DFT results

Q: What does PBEsol give for a P-for-O substitution (P_O) in YCu3O4 in Pm-3n, No. 223 (substituted fraction x = 1/16)?
A: The ΔE_sub is 3.81 eV.

Q: What does PBEsol give for a (001)-oriented K2NiF4-type K2CoF4 surface (d_slab = 19.6 Å)?
A: The vacuum work function is 2.67 eV.

Q: What does PBEsol give for a S-for-N substitution (S_N) (next to 4 Sc) in ordered Sc0.5Al0.5N in R3m, No. 160 (substituted fraction x = 1/16)?
A: The ΔE_sub is 1.64 eV.

Q: What does HSE06 give for the (11-20) surface of CsRbO in R3m (10.3 Å film)?
A: The calculated minimum vertical band gap is 1.511 eV.

Task: estimate the r2SCAN+SOC result for a vanadium-for-Ti substitution (site 1 of 3) in ZrTi5C6 in P-3m1, No. 164 (with 5% vanadium).
Answer: electronic density of states near the Fermi level (within about 0.4 eV) 0.162 states/eV per atom

Task: estimate the LDA result for the (100) surface of PbHg4Se5 in Imm2 (4.4 Å film).
Answer: ionization energy 5.66 eV

Q: What does PET-MAD-S 1.6 (machine-learned potential) give for Ga4AlAsSb4 in R3m?
A: The arithmetic mean of the Voigt and Reuss shear moduli is 31.01 GPa, the modulus of elasticity (Hill average) is 77.64 GPa, the stiffness matrix element C11 is 97.84 GPa, the stiffness matrix element C12 is 31.43 GPa, the stiffness matrix element C13 is 25.28 GPa and the stiffness matrix element C33 is 109.6 GPa.

Task: estimate the r2SCAN result for a (100)-oriented TaPt surface in Pmma, No. 51 (d_slab = 16.1 Å).
Answer: vacuum work function 4.89 eV